Simulation summary

crystal	space group	functional	hole density-of-states effective mass [m_0]	effective density of states in the valence band at 300 K [cm⁻³]	valence-band separation Ev1 − Ev2 [eV]
Zr2TeSe3	Cc	r²SCAN+rVV10	0.63	1.3e+19	0.01
monoclinic PtTe2F	C2/m, no. 12	r²SCAN+rVV10	1.3	3.5e+19	0.16
monoclinic Sb3O4F	Cc, no. 9	r²SCAN+rVV10	7.4	5e+20	0.47
monoclinic C14H12CdN4O5S2	C2/c, no. 15	r²SCAN+rVV10	14	1.3e+21	0.00